{"compound": "amorphous SiO2 with 4.1 OH/nm²", "system": "reaction [C2F3O2]* + HfCp(NMe2)3 → NMe2* + [C2F3O2]Hf(C5H5)(NMe2)2 (HfCp(NMe2)3 = (cyclopentadienyl)tris(dimethylamido)hafnium) at a full inhibitor layer of CF3COOH (bound by CF3COOH + OH* → C2O2F3* + H2O; 3.4 per nm²), less one molecule per cell,, 1.45 nm² cell, gas at 10 Pa", "method": "transition-state theory on HSE06-D3(BJ)//r²SCAN+rVV10", "remark": "not checked against measurements; one patch of a glass that a learned potential made; the slab has a lower form; with estimated vibrations", "base-10 logarithm of the per-site net rate in s⁻¹ at 150 °C, assuming no competing reactions": -16.8, "base-10 logarithm of the per-site net rate in s⁻¹ at 250 °C, assuming no competing reactions": -14.3, "base-10 logarithm of the per-site net rate in s⁻¹ at 350 °C, assuming no competing reactions": -12.5}
{"compound": "bare TiN(100)", "system": "reaction 2 C2H5S* → C4H10S* + S* at a full inhibitor layer of ethanethiol (bound by EtSH → C2H5S* + ½ H2; 5.0 per nm²), 1.78 nm² cell", "method": "RPBE//r²SCAN+rVV10", "remark": "r2SCAN+rVV10 missed its lab check on layers' densities and losses", "reaction barrier [eV]": 1.81}